First-principles data

With HSE06+BSE, we obtain for ScBiO3 (scandium bismuth oxide) in Cc a n at 589 nm including e–h interaction of 2.553.

With G0W0+BSE, we obtain for rhombohedral BiAlO3 (under biaxial strain of +1% in the (10-10) plane) a n at 589 nm including e–h interaction of 2.501.

Calculations on t-ZrO2 ([100]–[001] shear strain: +1.5%) with HSE06+BSE yield a n at 589 nm including e–h interaction of 2.336. In the lab, ZrO2 (tetragonal, P42/nmc) shows a refractive index of 2.05 (film, visible region, approximate).

Calculations on CaIrO3-type Al2O3 in Cmcm (P = 3 GPa) with HSE06+BSE yield a n at 589 nm including e–h interaction of 1.845. Experiment gives Al2O3 (sapphire, R-3c) at ambient pressure a refractive index of 1.762 (mean index).

Calculations on Sr2Cu2MgO2Se2 in I4/mmm (P = 8 GPa) with HSE06+BSE yield a n at 589 nm including e–h interaction of 2.673.

With HSE06+BSE, we obtain for CsNaBr2 in P4/nmm (+1.5% biaxial strain in the (001) plane) a n at 589 nm including e–h interaction of 1.824.

Calculations on cubic BaZrO3 (under biaxial strain of -3% in the (110) plane) with HSE06+BSE yield a n at 589 nm including e–h interaction of 2.250.

Calculations on rhombohedral LaAlO3 in R-3c (+2% biaxial strain in the (10-10) plane) with HSE06+BSE yield a n at 589 nm including e–h interaction of 2.141. Experiment gives unstrained LaAlO3 (R-3c) a refractive index of 2 (single crystal, at 611 nm).

With G0W0+BSE, we obtain for MgBeZn4S6 in Cm (+1% uniaxial strain along [100]) a n at 589 nm including e–h interaction of 2.410.

With G0W0+BSE, we obtain for C4H4Cl2 in P-1 (P = 6 GPa) a n at 589 nm including e–h interaction of 2.011.

Calculations on Ga2Si2O7 in C2/m (uniaxial strain ∥ [001]: -2.4%) with HSE06+BSE yield a n at 589 nm including e–h interaction of 1.859.

Calculations on AgAlS2 (silver aluminum sulfide) in Pna21 with HSE06+BSE yield a n at 589 nm including e–h interaction of 2.520. Experimentally, AgAlS2 (chalcopyrite, I-42d) has a refractive index of 2.3.

Calculations on CuPN2 in I-42d (under biaxial strain of +1.6% in the (100) plane) with G0W0+BSE yield a n at 589 nm including e–h interaction of 2.422.

With HSE06+BSE, we obtain for BaPbHf2O6 (barium lead hafnium oxide) in Fm-3m a n at 589 nm including e–h interaction of 2.460.

With HSE06+BSE, we obtain for ordered Ba0.5Sr0.5Sc2O4 in P1 a n at 589 nm including e–h interaction of 1.940.

Calculations on Ga2SiGeO6 in P31m with HSE06+BSE yield a n at 589 nm including e–h interaction of 1.955.

Calculations on TeO3 in R-3c (uniaxial strain ∥ [0001]: -0.8%) with HSE06+BSE yield a n at 589 nm including e–h interaction of 2.196.

With G0W0+BSE, we obtain for orthorhombic SrSnO3 in Pnma a n at 589 nm including e–h interaction of 2.014.

Calculations on Ca2ScAsO6 in Fm-3m with G0W0+BSE yield a n at 589 nm including e–h interaction of 1.934.

With HSE06+BSE, we obtain for Li2O in Pnma (+3% biaxial strain in the (100) plane, other dimensions held) a n at 589 nm including e–h interaction of 1.880. In experiments on unstrained Li2O (cubic, Fm-3m), the refractive index is 1.644 (at 589 nm, 298 K).

Calculations on Ge3Si3N8 in R3 (+1.5% biaxial strain in the (0001) plane, other dimensions held) with G0W0+BSE yield a n at 589 nm including e–h interaction of 2.276.

Calculations on Pb2ScTaO6 (lead scandium tantalum oxide) in Pmm2 (lattice parameters set to Pb2FeTaO6 values) with G0W0+BSE yield a n at 589 nm including e–h interaction of 2.646. When unstrained Pb2ScTaO6 (perovskite) is measured, the refractive index is 2.471 (single crystal, at 633 nm, prism critical angle).

With HSE06+BSE, we obtain for MgGaSiN3 in Cc (+2% biaxial strain in the (001) plane) a n at 589 nm including e–h interaction of 2.254.

Calculations on Na2SrSe2 in P-3m1 (+2% biaxial strain in the (11-20) plane) with HSE06+BSE yield a n at 589 nm including e–h interaction of 2.504.